DFT results

When an extra Cl atom in amorphous Ti35Al15N50 (mean over cells, without zero-point energy) is calculated with RPBE on rescaled r²SCAN geometries (remark: not checked against measurements; the glass itself settled at a site, which makes this unsure; the glass itself settled at a saddle, which makes this unsure; a cell of the glass isn't fully settled; the settled glass's own saddles weren't calculated, which makes the barrier unsure; a most stable site has a host atom moved to another place, and a lower one may have been missed; one hop may have a higher saddle; an unconverged hop may be higher; leaves out a cell with no converged saddle; for H in metallic glasses such barriers are mostly above the measured ones; a learned potential made the glass), the activation energy for diffusion is 3.60 eV.
When gaseous Te(NiPr2) (name: (diisopropylamido)tellurium) is calculated with ωB97M-V//ωB97X-D3(BJ) (remark: not checked against measurements; a ground state's spin is unsure; spin-contaminated), the adiabatic ionisation potential (AIP) is 7.17 eV.